Simulation summary

At the HSE level, the (Fᵢ + Fᵢ) complex in α-quartz SiO₂ (space group P3₂21) (defect charge -1, electron spin 1/2, point symmetry ~C1) (remark: this charge is never the stable one; HSE06, which gave the structure, may spread the hole too far) shows an integrated spin density summed over all F sites of 0.01 electrons, an integrated spin density summed over all O sites of 1.00 electrons and an integrated spin density summed over all Si sites of -0.01 electrons.